First-principles data

formula & case & theory & remark & Arrhenius activation energy of the reaction from the adsorbed state (250 °C) [eV] & log10 of the rate constant of the reaction from the adsorbed state in s⁻¹ (250 °C) & log10 of the reverse rate constant in s⁻¹ (250 °C) & log10 of the reaction probability per collision (250 °C) \\
\hline
methyl-terminated amorphous SiO$_2$ with residual OH (2.8 Si-CH$_3$ and 1.4 OH per nm²), a model of SiOCH & reaction O-H* + Hf(MeCp)2Me2 → O-Hf(MeCp)2Me* + CH4 (Hf(MeCp)2Me2 = dimethylbis(methylcyclopentadienyl)hafnium), 1.45 nm² cell, gas at 10 Pa & transition-state theory on HSE06-D3(BJ)//r2SCAN+rVV10 & r2SCAN+rVV10 missed its lab check on sticking probabilities; one patch of a glass that a learned potential made; the slab may have a lower form & 0.42 & 7.2 & -12.7 & -2.5 \\